1. diamond cubic Si (space group Fd-3m), Se on Si's site next to interstitial O, charge +1, spin 1/2, about Cs symmetry, nucleus: Si with 4 Si at 2.35 to 2.37 Å, 5.82 Å from the atom with the most spin, mean of 2 alike: PBEsol on HSE06 geometries (remark: probably depends on the cell's size; the isotropic part lacks core polarization) isotropic hyperfine constant a(²⁹Si) -18.7 MHz, anisotropic part b of the silicon-29 hyperfine interaction (where A∥ = a + 2b) -0.46 MHz
2. β-SiC, Al-on-Si substitution paired with an Al-on-Si substitution, 3C polytype, charge -1, spin 1/2, about C2v symmetry, nucleus: Si with 4 C at 1.85 to 1.89 Å, 3.57 Å from the atom with the most spin, mean of 4 alike: r²SCAN on HSE06 geometries (remark: the isotropic part lacks core polarization) isotropic hyperfine constant a(²⁹Si) 8.33 MHz, anisotropic part b of the silicon-29 hyperfine interaction (where A∥ = a + 2b) -0.23 MHz